* clean Ru(0001), TaCl5 adsorbed, cell footprint 1.01 nm², gas pressure set to 10 Pa: transition-state theory on rev-vdW-DF2//r2SCAN+rVV10 (remark: this method missed its lab check on desorption) base-10 logarithm of the equilibrium fractional coverage of the intact adsorbate at 250 °C, without reactions 0.0
* amorphous form of InGaZnO4, Zn atom (bonded to 5 O; 3.98 Å from the defect) at an O vacancy (charge 0; the missing O was bonded to 3 In and 1 Ga; nearest metals Ga at 1.4 Å, In at 1.9 Å, In at 2.2 Å, In at 2.6 Å and Ga at 3.4 Å): r²SCAN (remark: such values missed their lab check; a learned potential made the glass) ⁶⁷Zn C_Q 14.1 MHz, quadrupolar asymmetry parameter η_Q 0.07
* the gas-phase dissociative ionization e⁻ + SO2H2 → S(O)H2⁺ + O + 2 e⁻: ωB97M-V//ωB97X-D3(BJ) (remark: not checked against measurements) reaction threshold energy from thermochemistry at 0 K 14.27 eV
* bond scission in MoOCl2* yielding MoOCl* + Cl* on hexagonal MoSi2(10-11) terminated by Si atoms: r2SCAN+rVV10//rev-vdW-DF2 (remark: the same calculation in rev-vdW-DF2 missed its lab check) forward barrier E_a,fwd, referenced to the adsorbed reactant 0.81 eV
* gas-phase dissociative ionization e⁻ + MoCpCl(CO) → MoCl(CO) + Cp⁺ + 2 e⁻: ωB97M-V//ωB97X-D3(BJ) (remark: not checked against measurements) reaction threshold energy from thermochemistry at 0 K 12.08 eV
* In-Ga-O in the amorphous phase (In:Ga at. ratio 1:5), Ga atom (bonded to 4 O at 1.84 to 1.89 Å), pristine structure from quench run 2: r2SCAN with semicore states (remark: such values missed their lab check; a learned potential made the glass) ⁷¹Ga quadrupole coupling constant (C_Q) -15.8 MHz
* amorphous form of Ga2O3, O atom (bonded to 3 Ga; 2.89 Å from the defect) at an O vacancy (charge 0; the missing O was bonded to 3 Ga; nearest metals Ga at 1.7 Å, Ga at 1.9 Å, Ga at 3.1 Å, Ga at 3.2 Å and Ga at 3.7 Å): r²SCAN (remark: such values missed their lab check; a learned potential made the glass; includes a lasting rearrangement of the glass) ¹⁷O quadrupole coupling constant (C_Q) 5.48 MHz, quadrupolar asymmetry parameter η_Q 0.66
* the reaction NH3* → NH2* + H* on Si-terminated NiSi2(111): r2SCAN+rVV10//rev-vdW-DF2 (remark: the same calculation in rev-vdW-DF2 missed its lab check) forward barrier E_a,fwd, referenced to the adsorbed reactant 0.94 eV, apparent activation energy relative to the gas-phase reactant -0.01 eV